Formula, System, Theory, Remark, Result
Al(N(CH3)2)2(Cp)* → Al(N(CH3)2)(Cp)* + N(CH3)2* on the Al/Ir-terminated IrAl(110) surface, -, rev-vdW-DF2, this method missed its lab check, forward activation barrier from the adsorbed reactant 1.11 eV; TS energy vs. gas-phase reactant -2.52 eV
amorphous WO3 with 4.1 OH per nm² (a model of tungsten's native oxide), "reaction O-H* + Ru(tmm)(CO)3 → O-Ru(CO)3(tmm·H)* (Ru(tmm)(CO)3 = tricarbonyl(trimethylenemethane)ruthenium) at a full inhibitor layer of trimethoxy(propyl)silane (bound by Si(nPr)(OMe)3 + H* → SiC5H13O2* + CH4O; 2.0 per nm²), less one molecule per cell,, 1.46 nm² cell, gas at 10 Pa", transition-state theory on HSE06-D3(BJ)//r2SCAN+rVV10, not checked against measurements; an unconfirmed saddle; one patch of a glass that a learned potential made; with estimated vibrations, "Arrhenius activation energy for reaction from the adsorbed state (250 °C) 0.78 eV; log10 of the forward rate constant from the adsorbed state (s⁻¹) at 250 °C 5.2; log10 of the reverse rate constant in s⁻¹ at 250 °C 6.5; log10 of the forward turnover frequency in s⁻¹ at 250 °C, neglecting the reverse reaction -0.9"
clean Ru(0001) surface, "dichlorobis(cyclopentadienyl)hafnium adsorbed, 1.01 nm² surface unit cell", r2SCAN+rVV10, -, shortest distance from the molecule's Hf to the surface's Ru 2.85 Å; shortest distance from the molecule's Cl to the surface's Ru 2.51 Å; shortest distance from the molecule's C to the surface's Ru 2.46 Å; maximum Hf-Cl bond elongation upon adsorption 13 %; adsorbate net charge from Bader analysis -0.19 e
GaH3(AsH3)(g) dissociating to GaH3(g) and AsH3(g), -, B2GP-PLYP-D3(BJ)//ωB97X-D3(BJ), not checked against measurements, bond dissociation energy at 0 K 0.42 eV
gas-phase dissociative electron attachment e⁻ + AsH2(OiPr) → AsH(OiPr) + H⁻, -, B2GP-PLYP-D3(BJ)//ωB97X-D3(BJ), not checked against measurements, thermochemical threshold E_th(0 K) 2.33 eV
periodic stack of TiO2 and GeO2 (100) layers sharing one rutile lattice, "alternating 1 and 3 cation layers, stress-free, space group P2/m", HSE06 on r2SCAN+rVV10 geometries, not checked against measurements, theoretical E_gap 3.1 eV
wurtzite Al0.67Sc0.33N with Gd on 2.08% of the cation sites, "stress-free, one quasi-random Al31Sc16GdN48 cell, uniform polarization reversal through the layered hexagonal structure", DFT-PBEsol, the same calculation in r2SCAN+rVV10 missed its lab check; real films switch at far lower fields, "homogeneous-switching coercive field from the path's steepest slope, forward 9.2 MV/cm; intrinsic coercive field from the maximum slope of the switching path, backward 9.7 MV/cm"
reaction RuCp2(g) + Al(CH3)3(g) + 1.265 H2(g) → RuAl(s) + 37/17 CpH(g) + 36/17 CH4(g), -, ωB97M(2) with measured sublimation enthalpies and rev-vdW-DF2's formation energy of the solid, the same calculation in ωB97M-V missed its lab check, reaction enthalpy at 298 K -1.14 eV
"dehydrated a-SiO2 (strained, exposed Si sites, 1.4 free OH nm⁻²)", "Cl atom (in ClF; bonded to F, and to O of the surface) of reacted ClF3 (split into ClFO (with O from the slab, with no bond to the surface) and 2 × F (on Si)), adsorbate coverage of 0.69 per nm²", HSE06 ΔSCF on r2SCAN+rVV10 geometries, "not checked against measurements; one small patch, and a learned potential made the glass; the surface is metastable, as it has a lower form; other products may be lower; less sure, as electrons probably drifted into a level that the hole pulls down", E_B(Cl 2p3/2) − E_B(Cl 2p3/2 of Cl bonded to 3 F in gas-phase ClF3) -1.89 eV
SiCl2I2(ads) on the mixed Mo–Si termination of tetragonal MoSi2(110), -, detailed balance with unit sticking on r2SCAN+rVV10//rev-vdW-DF2, the same calculation in rev-vdW-DF2 missed its lab check on binding energies, log₁₀ of the desorption rate coefficient in s⁻¹ at 200 °C -10.0; log₁₀ of the desorption rate coefficient in s⁻¹ at 300 °C -5.3; log₁₀ of the desorption rate coefficient in s⁻¹ at 400 °C -2.0
oxidative addition reaction PtCl2(CO) + SiH4 → PtH(SiH3)Cl2(CO) in the gas phase, -, transition-state theory with Eckart tunneling on r2SCAN-D4//ωB97X-D3(BJ), "the same calculation in ωB97M-V missed its lab check on rates; in ωB97M-V at 300 °C it's limited by collisions, so only an upper bound; part of the path wasn't followed, so the barrier may be higher; overstated, as the saddle lies below the reactants; may be far slower at low pressure", log10(k_∞/cm³ molecule⁻¹ s⁻¹) at 100 °C -9.4; log10(k_∞/cm³ molecule⁻¹ s⁻¹) at 200 °C -9.3; log10(k_∞/cm³ molecule⁻¹ s⁻¹) at 300 °C -9.3; log10(k_∞/cm³ molecule⁻¹ s⁻¹) at 400 °C -9.3
polar Pca2₁ phase of ZrO2 with 12.5 cat.% Sm and compensating vacancies on 3.12% of O sites, "zero external stress, one Zr28Sm4O62 SQS supercell, one domain, index 1 for the long axis and 3 for the polar axis, pointing along P relative to fluorite", DFT-PBEsol, not checked against measurements; a more distorted form of the stress-free polar phase is lower, C44 64 GPa; C55 62 GPa; C66 91 GPa